Calculated properties

scandium aluminum nitride ScAl2N3 (Immm, no. 71), neutral H interstitial, calculated in a cell of 30 atoms by r2SCAN → maximum atomic displacement in the host lattice 0.301 angstrom
B2 CoAl (Pm-3m), neutral H interstitial, 32-atom cell by PBE → maximum atomic displacement in the host lattice 0.108 angstrom
alpha-tungsten trioxide (P4/nmm, no. 129), neutral missing O atom (next to 1 W), calculated in a cell of 32 atoms by PBE → maximum atomic displacement in the host lattice 0.402 angstrom
ordered WS0.5Se1.5 (P3m1, no. 156), neutral S self-interstitial, calculated in a cell of 24 atoms by PBE+D3(BJ) → maximum atomic displacement in the host lattice 1.487 angstrom
CaZrNb2O8 (C2), neutral O vacancy (site 3 of 4), 24-atom cell by PBE → maximum atomic displacement in the host lattice 0.266 angstrom
ordered Ge0.5Si0.5O2 (C2221, no. 20), neutral Ge self-interstitial, calculated in a cell of 24 atoms by PBEsol → maximum atomic displacement in the host lattice 0.845 angstrom
ordered Hf0.75Zr0.25O2 (Amm2, no. 38), neutral Hf self-interstitial, calculated in a cell of 24 atoms by PBE → maximum atomic displacement in the host lattice 0.200 angstrom
indium yttrium aluminum nitride InYAl2N4 (P3m1, no. 156), neutral F interstitial, calculated in a cell of 32 atoms by PBE → maximum atomic displacement in the host lattice 0.122 angstrom
W4SSe7 (P3m1), neutral Cu interstitial, 36-atom cell by PBE+D3(BJ) → maximum atomic displacement in the host lattice 0.275 angstrom
ordered SnS1.5Se0.5 (P3m1, no. 156), neutral S self-interstitial, biaxially strained by +1% in the (0001) plane, cell of 24 atoms by PBE+D3(BJ) → maximum atomic displacement in the host lattice 1.205 angstrom
rubidium gallium vanadium fluoride Rb4GaVF12 (P-3m1, no. 164), neutral vanadium self-interstitial, calculated in a cell of 36 atoms by PBEsol → maximum atomic displacement in the host lattice 3.007 angstrom
Li2WO4 (Fd-3m), neutral O interstitial, 28-atom cell by PBEsol → maximum atomic displacement in the host lattice 0.756 angstrom
cupric oxide (P42/mmc, no. 131), neutral O self-interstitial, calculated in a cell of 32 atoms by PBEsol → maximum atomic displacement in the host lattice 0.689 angstrom
B1 tantalum carbide, neutral O interstitial, calculated in a cell of 32 atoms by PBEsol → maximum atomic displacement in the host lattice 0.325 angstrom
LaO8Si2Ta (I-4m2, no. 119), neutral missing O atom (site 1 of 2), calculated in a cell of 36 atoms by PBEsol → maximum atomic displacement in the host lattice 0.177 angstrom
CHf4NS2 (P-3m1, no. 164), neutral B interstitial, calculated in a cell of 32 atoms by PBE → maximum atomic displacement in the host lattice 1.357 angstrom
thortveitite-type scandium disilicate, neutral missing O atom (site 3 of 3), calculated in a cell of 33 atoms by PBE → maximum atomic displacement in the host lattice 0.216 angstrom
Cu2Sb (P4/nmm), neutral N interstitial, 24-atom cell by PBE → maximum atomic displacement in the host lattice 0.293 angstrom
HfMo2 (Fd-3m), neutral C interstitial, 24-atom cell by PBEsol → maximum atomic displacement in the host lattice 0.528 angstrom
hafnium zirconium titanium oxide HfZr2TiO8 (I-4, no. 82), neutral Zr self-interstitial, calculated in a cell of 24 atoms by PBEsol → maximum atomic displacement in the host lattice 0.271 angstrom
BaTiO3 (Pm), neutral O interstitial, 30-atom cell by PBEsol → maximum atomic displacement in the host lattice 0.688 angstrom
PtTe (R-3m), neutral Te interstitial, under +1% of biaxial strain in the (0001) plane, 28-atom cell by PBEsol → maximum atomic displacement in the host lattice 2.175 angstrom
europium indium arsenide EuIn2As2 (P63/mmc, no. 194), neutral As self-interstitial, calculated in a cell of 30 atoms by PBEsol → maximum atomic displacement in the host lattice 2.135 angstrom
CoOS (P3m1, no. 156), neutral B interstitial, calculated in a cell of 27 atoms by rev-vdW-DF2 → maximum atomic displacement in the host lattice 0.389 angstrom